DFT results

dissociation step *SiCl2CH3 → *CH3 + *SiCl2 on the (111) facet of Ni by RPBE//rev-vdW-DF2 => intrinsic activation energy of the surface step, from the adsorbed reactant 0.83 eV
elementary step SiBr3* + * → SiBr2* + Br* on Mo(110) by RPBE//rev-vdW-DF2 (remark: the saddle is mainly another motion than the bond's breaking; further bonds break past the saddle) => intrinsic activation energy of the surface step, from the adsorbed reactant 0.06 eV